Simulation summary

triclinic RbTl3(IO3)6 in P-1 by DFT (r2SCAN) -> ΔEf -0.57 eV per atom
monoclinic cadmium tetraphosphide (CdP4) in P21/c by DFT (r2SCAN) -> ΔEf -0.14 eV per atom
trigonal InSiS3 in P-31m by DFT (r2SCAN) -> ΔEf -0.72 eV per atom
tetragonal Ba8Sr2PdAu3O16 in P-4m2 by DFT (r2SCAN) -> ΔEf -2.10 eV per atom
tetragonal Cu8Pt(BC4N4)7(CN)4 in P-42m by DFT (r2SCAN) -> ΔEf 0.25 eV per atom
YWN2 in P-1 by DFT (r2SCAN) -> ΔEf -1.07 eV per atom
tetragonal EuPd2Si2 in I4/mmm by DFT (r2SCAN) -> ΔEf -0.85 eV per atom
triclinic barium zinc pyrophosphate (BaZnP2O7) in P-1 by DFT (r2SCAN) -> ΔEf -2.62 eV per atom
tetragonal BaNb7O9 in P4/mmm by DFT-PBEsol -> ΔEf -2.39 eV per atom
Mn2Sn3O8 in C2/m by r²SCAN+U -> ΔEf -1.92 eV per atom
Cu2GeSe2S in Cmc21 by HSE06+D3 -> ΔEf -0.33 eV per atom
hexagonal ZrFe5Si3 in P63/m by DFT (r2SCAN) -> ΔEf -0.34 eV per atom